The complex formed by P substituting for C and a missing C atom (P<sub>C</sub>–v<sub>C</sub>) in 4H-SiC (#186) (4H, q = +1, Cs symmetry) was studied in HSE06 at r2SCAN's lattice, where its average distance between the defect P atom and 3 neighboring Si atoms equals 2.173 Å.

Ti-alloyed polar Pca2₁ ZrO<sub>2</sub> with Ti on 12.5% of cation sites (biaxially strained (0%) (111) film, single Zr<sub>28</sub>Ti<sub>4</sub>O<sub>64</sub> SQS, coherent polarization reversal through the tetragonal structure) was studied in r2SCAN+rVV10 (remark: this method missed its lab check; real films switch at far lower fields), where its intrinsic coercive field from the maximum slope of the switching path, forward equals 9.3 MV/cm and its ideal coercive field from the steepest point of the switching energy profile, backward equals 9.8 MV/cm.

the Si adsorbate on a stepped Mo(321) slab (Si at 1.8 at./nm², strongest binding site) was studied in rev-vdW-DF2, where its maximum displacement of the host atoms equals 0.13 Å and its host-lattice strain energy equals 0.19 eV.

Within RPBE//r2SCAN+rVV10, the reaction F(g) → F(surface) on GaAs(110) + 3.0 F/nm² (adsorbed on the bare surface) (lateral cell area of 1.35 nm²) (remark: r2SCAN+rVV10 missed its lab check on metals; a rebuilt layer, which a real surface needn't reach) is found to have a mean ΔE<sub>rxn</sub> from zero up to this coverage of -4.20 eV.

Within ωB97M-V/SMD//B3LYP-D4, the first transition state in the aqueous cleavage of the Si-Ge bond of Si(OH)-Ge at a corner of a ten-atom cage cut from silicon and capped with H, as on a (111) face, with Si elsewhere (a cluster model of SiGe) by HF (3 further explicit waters, etchant at 1 mol/L, associative path; at this point: Si-F forms and 2 H transfers) is found to have a WBI of the Si–Ge bond to the leaving group of 0.90, an IAO net charge q(Si) of the central atom of 0.78 e, an IAO charge on the leaving Ge of 0.01 e and a Wiberg index of the developing Si···F bond of 0.29.

Within rev-vdW-DF2, the reaction CH2NH* → CH2N* + H* on Co/Si-terminated CoSi2(110) (remark: not checked against measurements) is found to have a ΔE<sub>r</sub> (each adsorbed species calculated separately) of 0.36 eV.

Within r2SCAN+rVV10 on rev-vdW-DF2 geometries, an ordered monolayer of the thiol C8H18S (R-SH → RS* + ½ H2, R = octyl) on bare Pd(111) (5.09 molecules per nm², 1 per cell) (remark: not checked against measurements; r2SCAN+rVV10's magnetism here may be an artefact) is found to have an average reaction energy per adsorbate (uncoated surface and gas as reference, negative = favourable) of -2.18 eV and a WF of the uncoated surface of 5.34 eV.

the gas-phase ligand exchange GeH4 + SiCl4 → GeH3Cl + SiHCl3 was studied in transition-state theory with Eckart tunneling on ωB97M-V//ωB97X-D3(BJ) (remark: not checked against measurements), where its log10(k<sub>∞</sub>/cm³ molecule⁻¹ s⁻¹) at 100 °C equals -41.4, its log10(k<sub>∞</sub>/cm³ molecule⁻¹ s⁻¹) at 200 °C equals -35.4, its log10(k<sub>∞</sub>/cm³ molecule⁻¹ s⁻¹) at 300 °C equals -31.4 and its log10(k<sub>∞</sub>/cm³ molecule⁻¹ s⁻¹) at 400 °C equals -28.6.

Within rev-vdW-DF2, the band of the Mo-O stretch of O bonded to Hf and Mo (one mode per cell) at the reacting site after the step MoCl5 → MoCl4* + Cl* on pristine m-HfO<sub>2</sub>(-111) surface (lateral cell size 1.3 nm²) (remark: the product may have lower forms) is found to have an average interatomic distance in the bonds that stretch of 1.764 Å.

the reaction 1/2 [Cu(Me-amd)]2(g) → Cu(s) + CH3CHNCH3(g) + HCN(g) + 1/2 H2(g) (Me-amd: N,N'-dimethylacetamidinate) was studied in CCSD(T) with measured sublimation enthalpies, where its ΔH<sub>rxn</sub>(298 K) equals 1.34 eV.

the splitting of Ge(OH)<sub>3</sub>-OSiH<sub>3</sub> (model cluster for the oxide of SiGe) at its Ge–O bond with HF<sub>2</sub>⁻ as the etchant in aqueous medium (plus 2 explicit H2O, etchant conc. 1 M, proceeding associatively) was studied in ωB97M-V/C-PCM//B3LYP-D4 (remark: this method missed its lab check; the change with temperature is unreliable), where its common logarithm of the transition-state theory (TST) rate per bond per second in 1 molar etchant at 80 °C equals 6.6.

a bilayer of α-In<sub>2</sub>Se<sub>3</sub>-type In<sub>2</sub>S<sub>3</sub>, upper layer fourfold side up and lower layer fourfold side down, sliding from AbBcA BaCcB to AbBcA CbAaC stacking (under +2% biaxial strain, stacking listed bottom to top, anions in uppercase) was studied in optB86b-vdW (remark: not checked against measurements; this method probably binds layers somewhat too strongly), where its E<sub>b</sub> equals 20.03 meV/Å^2.

interstitial O near the interface of Al2O3 on 4H-SiC(0001) (0.4 Å into the amorphous Al2O3 from interface 2, the C face, (000-1), of 4H-SiC against Al2O3, bonded to 3 Si at charge +2, bonded to 2 Al + 1 C at charge -2) was studied in HSE (remark: one site in one model; the defect moves or rebonds away from this site; its depth differs with its charge), where its spin-only total magnetic moment of the supercell, charge state +2 equals 0.00 μB, its minimum bond length at the O atom (O–Si bond), charge state +2 equals 1.763 Å and its IAO atomic charge of O for the defect in charge state +2 equals -0.79 e.

single-layer α-In<sub>2</sub>Se<sub>3</sub>-structured Al<sub>2</sub>S<sub>2</sub>Se with atomic planes S/Al/S/Al/Se from the bottom up (initialized polar with the tetrahedrally coordinated metal underneath the octahedrally coordinated one, then relaxed) was studied in HSE06 on r2SCAN+rVV10 geometries (remark: not checked against measurements), where its energy of the valence band top at the Gamma point measured from the vacuum level above equals -6.888 eV and its CBM energy at the M point referenced to the top-surface vacuum level equals -4.978 eV.

gaseous AlH(OH)2 (name: hydridodihydroxoaluminium) was studied in G0W0@ωB97X-D3(BJ)//ωB97X-D3(BJ) (remark: not checked against measurements), where its binding energy of the occupied level numbered 2 from the HOMO, degenerate sets counted once equals 12.1 eV, its binding energy of the occupied level numbered 3 from the HOMO, degenerate sets counted once equals 12.7 eV, its binding energy of the occupied level numbered 4 from the HOMO, degenerate sets counted once equals 12.8 eV, its binding energy of the occupied level numbered 5 from the HOMO, degenerate sets counted once equals 13.7 eV, its binding energy of the occupied level numbered 6 from the HOMO, degenerate sets counted once equals 17.2 eV and its binding energy of the occupied level numbered 7 from the HOMO, degenerate sets counted once equals 17.9 eV.

Within PBEsol on HSE06 geometries, the complex formed by Si substituting for Ge and Y substituting for Ge (Si<sub>Ge</sub>–Y<sub>Ge</sub>) in alpha-quartz GeO<sub>2</sub> (charge 0, spin 1/2, about C1 symmetry, nucleus: O with 1 Ge at 1.70 Å and 1 Y at 2.08 Å, 2.87 Å from the atom with the most spin) (remark: a lower, rearranged state exists) is found to have an isotropic hyperfine parameter a for ¹⁷O of -9.12 MHz, an A<sub>dip</sub>(¹⁷O) (A∥ = A<sub>iso</sub> + 2A_dip) of -21.8 MHz, an electric quadrupole interaction constant eQV_zz/h of O-17 of -4.88 MHz and an integrated spin magnetization in the atom's Voronoi volume of 0.145 electrons.

The complex formed by Ta substituting for Sn and Zn substituting for Sn (Ta<sub>Sn</sub>–Zn<sub>Sn</sub>) in rutile SnO<sub>2</sub> (#136) (charge +1, spin 1, about C1 symmetry, nucleus: O with 2 Sn at 2.19 to 2.21 Å and 1 Zn at 2.22 Å, 2.88 Å from the atom with the most spin) was studied in HSE, where its smallest-magnitude principal value of the ¹⁷O hyperfine tensor equals 40.5 MHz, its principal component of A(¹⁷O) with the second-largest magnitude equals 42.3 MHz, its ¹⁷O HFC principal value A<sub>ii</sub> (greatest in magnitude) equals -159 MHz and its core-polarization contribution to the ¹⁷O isotropic hyperfine coupling constant equals 58.4 MHz.

The complex formed by Ga substituting for Si and P substituting for Ge (Ga<sub>Si</sub>–P<sub>Ge</sub>) in zinc-blende SiGe (ordered alloy phase, net charge 0, trigonal (C3v) defect symmetry) was studied in RPBE at r2SCAN's lattice, where its average distance between the defect P and its 3 neighbouring Si atoms in a supercell of 64 lattice sites sampled at a single k-point equals 2.329 Å.

Rh substituting for Ir (Rh<sub>Ir</sub>) in IrAl (#221) was studied in RPBE on r2SCAN geometries (remark: not checked against measurements), where its dissolution energy of Rh with elemental bulk Rh and Ir as reference states equals -0.31 eV.

The band of the Si-O stretch of OH bonded to Si (mixed with the motion of the slab's own bonds; the lower in wavenumber of 2 such; one mode per cell) at the reacting site before the step O-H* + SiCl4 → O-SiCl3* + HCl on amorphous SiO<sub>2</sub> with 4.1 OH/nm² (lateral cell size 1.5 nm²) was studied in r2SCAN+rVV10 (remark: one small patch, and a learned potential made the glass; less sure, as it couples to atoms that were held), where its proportion of the band due to the named motion equals 76 %.

Al on Si's site next to interstitial C in diamond cubic Si (Fd-3m) (net spin 0 μB at charge +1 and 1 μB at charge 0, in a metastable form at charge 0) was studied in HISS (remark: it has rearranged away from the named sites; the same atoms are lower as another defect), where its ΔQ (+1/0) equals 0.85 amu^½ Å and its maximum displacement of any atom between the q = +1 and q = 0 geometries equals 0.08 Å.

A top Hf atom (originally bonded to 6 F; already out on the surface, 6.3 Å from its lattice site) carrying 1 THF on fluorinated monoclinic HfO<sub>2</sub>(-111) surface at a F coverage of 18.3 nm⁻² (rebuilt surface, 1.31 nm² simulation cell) was studied in r2SCAN+rVV10 (remark: a state may be metastable; the surface has many rebuilt forms, and lower ones may exist; the surface is metastable, as it has a lower form), where its Bader charge on Hf equals 2.85 e, its overall QTAIM (Bader) charge of the ligands equals 0.16 e, its Hf atom outward displacement equals -0.29 Å, its bond length from the Hf atom to its nearest bonded surface atom equals 2.04 Å and its CN of Hf to the surface (remaining bonds, excluding ligands) equals 3.

An O atom (bonded to 2 In and 2 Zn; 3.82 Å from the defect) at interstitial H (charge +1; as a hydroxyl; nearest metals Zn at 2.3 Å, Zn at 2.3 Å, Zn at 2.6 Å, In at 2.6 Å and In at 2.8 Å) in amorphous In-Zn-O with In:Zn = 1:1 was studied in HSE06 on r2SCAN geometries (remark: such values missed their lab check; a learned potential made the glass), where its nuclear quadrupole coupling constant C_Q of ¹⁷O equals 3.59 MHz.

Within PBEsol ΔSCF on HSE06 geometries, an O atom (bonded to 2 Si at 1.58 to 1.68 Å with an angle of 159°; 2.6 Å from the defect's centre; 0.6 Å into the amorphous SiO2 from the interface) at a regular Si-Si bond with added F (charge +1; 0.2 Å into the amorphous SiO2 from the interface) in a stack of SiO2 on Si(001) (remark: atoms' shifts narrowly missed their lab check; one small model of the interface) is found to have an O 1s binding energy shift with respect to the same atom without the defect of 1.27 eV, an initial-state term of ΔE<sub>B</sub>(O 1s) relative to the same atom in the defect-free model of 0.93 eV and a contribution of final-state screening to the oxygen 1s XPS shift compared with the same atom without the defect of 0.34 eV.